Pt2Se3Te (space group C2/m), sheet, 3 layers
functional: HSE06
calculated smallest valence-to-conduction band gap at the same k-point: 0.393 eV

TaMoS$_4$ (space group Pc), freestanding sheet, 2 monolayers
functional: r2SCAN+D3(BJ)
work function φ: 6.15 eV

(001) BaAsF surface (space group Cmcm), d$_{slab}$ = 10.8 Å
functional: r2SCAN+SOC
mean density of states in a window of roughly ±0.2 eV centred on E$_F$: 0.171 states/eV per atom

Ca$_3$AuAl$_3$Ge$_2$ (space group P31m), lead-for-aluminum substitution (Pb$_{Al}$), substituted fraction x = 1/9
functional: PET-MAD-S 1.6 (machine-learned potential)
substitution energy: 0.77 eV

FeCo4 (space group R-3m), (0001) surface, 12.0 Å film
functional: BEEF-vdW
net magnetic moment μ: 1.92 μB/atom

FeNiTi$_2$O$_6$ (space group R3)
functional: r²SCAN
ΔE$_f$: -2.54 eV per atom

Sr$_2$PbB$_3$P$_3$O$_{15}$ (space group C2)
functional: RS-DDH
calculated band gap: 8.05 eV

CoPtNi6 (space group P-6m2), neutral Ni vacancy (site 1 of 2), 24-atom cell
functional: PBEsol
average outward movement of the atoms coordinating the defect site: -0.023 Å
largest displacement of a host atom: 0.075 Å

Fe$_2$NiTe$_2$ (space group Ibam), freestanding sheet, 2 monolayers
functional: r2SCAN+rVV10
net magnetic moment μ: 1.41 μB/atom

(11$\bar{2}$0) Pt$_2$NiAg surface (space group R$\bar{3}$m), d$_{slab}$ = 8.2 Å
functional: r2SCAN+rVV10
work function φ: 4.67 eV

(100) WTiSiGe$_3$ surface (space group C2), d$_{slab}$ = 6.3 Å
functional: HSE06
remark: doubtful: it includes the strain energy of another functional's geometry
surface formation energy: 1.71 J m-2

NaFeF3 (space group Pnma), (100) surface, 5.7 Å film
functional: PBEsol
CBM depth below vacuum: 3.40 eV

BeZn$_2$TeSe$_2$ (space group Cm)
functional: PBEsol
mean electronic dielectric constant ε$_∞$: 7.515
long-wavelength index of refraction (isotropic average): 2.741

Ti$_2$CuAl$_4$ (space group R3m)
functional: WC
mean density of states in a window of roughly ±0.2 eV centred on E$_F$: 0.782 states/eV per atom

Pt3Ga (space group I4/mcm), (101) surface, 4.5 Å film
functional: rev-vdW-DF2
remark: doubtful: the cells may differ in a second way, such as a distortion that only some of them made, so their differences needn't come from the stated change
work function φ: 5.52 eV

(100) Ag$_2$In$_3$ surface (space group C2/m), d$_{slab}$ = 4.5 Å
functional: HSE06
remark: doubtful: it includes the strain energy of another functional's geometry
surface formation energy: 0.52 J m-2

ScZrSi (space group P4/nmm)
functional: r²SCAN
mean density of states in a window of roughly ±0.2 eV centred on E$_F$: 0.643 states/eV per atom

BaSrCa2Sb2O (space group Imm2)
functional: r²SCAN
transverse elastic wave velocity in the polycrystal: 2.362 km s⁻¹
Debye temperature from elastic constants: 250.8 K

MgY$_6$Ru$_5$ (space group C2/m)
functional: PBEsol
mean density of states in a window of roughly ±0.4 eV centred on E$_F$: 0.636 states/eV per atom

Ta4W3Mo4 (space group C2/m)
functional: LDA
mean density of states in a window of roughly ±0.4 eV centred on E$_F$: 0.539 states/eV per atom

CaNb3O6 (space group Immm), V substituting for Nb (6-fold site), 1 in 12
functional: r²SCAN
a-axis lattice constant: 6.670 Å
lattice constant b: 7.089 Å
c-axis lattice parameter: 10.24 Å
mean dopant–neighbour distance over the 6 closest atoms: 2.104 Å
relative change in mean atomic volume: -0.402 %

Be$_4$FeSi (space group F$\bar{4}$3m)
functional: HSE06
calculated largest energy gap near the Fermi level: 1.354 eV
calculated energy gap between occupied and unoccupied states: 1.354 eV

ordered CdAl$_{1.5}$In$_{0.5}$O$_4$ (space group R$\bar{3}$m)
functional: PBEsol+D3
remark: doubtful: it includes the strain energy of another functional's geometry
ΔH$_{mix}$ relative to CdIn$_2$O$_4$ (Fd$\bar{3}$m) and CdAl$_2$O$_4$ (Fd$\bar{3}$m): 16.42 meV atom⁻¹

Hf$_2$Nb$_2$CN$_2$ (space group Imm2)
functional: PBEsol
mean density of states in a window of roughly ±0.2 eV centred on E$_F$: 0.390 states/eV per atom

YScGe$_2$O$_7$ (space group C2), neutral scandium antisite on the germanium site (Sc$_{Ge}$), supercell size: 33 atoms
functional: PBEsol
net spin magnetisation per cell: 1 Bohr magnetons
largest on-site spin moment: 0.202 Bohr magnetons

(010) FrHPo surface (space group Amm2), d$_{slab}$ = 9.4 Å
functional: mBEEF
calculated band gap: 0.00 eV

Ag$_7$Al (space group I4/mmm)
functional: EAM (force field)
single-crystal elastic constant C44: 45.06 GPa
Poisson's ratio from the Hill-averaged bulk and shear moduli: 0.363
isotropic aggregate V$_P$: 3.825 km s⁻¹
transverse elastic wave velocity in the polycrystal: 1.771 km s⁻¹
Debye temperature from elastic constants: 231.1 K

(110) SrCaAuAl surface (space group Amm2), d$_{slab}$ = 10.9 Å
functional: r2SCAN+D3(BJ)+SOC
remark: doubtful: it includes the strain energy of another functional's geometry
surface formation energy: 0.79 J m-2

Sc$_2$VPt$_9$ (space group P4/mmm)
functional: PBEsol
remark: doubtful
largest on-site spin moment: 0.679 Bohr magnetons

Ag3Al4 (space group R-3m), (11-20) surface, 4.4 Å film
functional: TASK
remark: doubtful: the cells may differ in a second way, such as a distortion that only some of them made, so their differences needn't come from the stated change
work function φ: 4.06 eV

Bi$_3$PS$_3$ (space group P2$_1$/m), neutral phosphorus monovacancy (V$_{P}$), supercell size: 28 atoms
functional: HSE06
calculated largest energy gap near the Fermi level: 0.208 eV
calculated energy gap between occupied and unoccupied states: 0.000 eV

In$_7$Te$_{10}$ (space group R32), gallium-for-tellurium substitution (Ga$_{Te}$) (site 3 of 5), substituted fraction x = 1/20
functional: r2SCAN+rVV10
calculated largest energy gap near the Fermi level: 0.761 eV
calculated energy gap between occupied and unoccupied states: 0.000 eV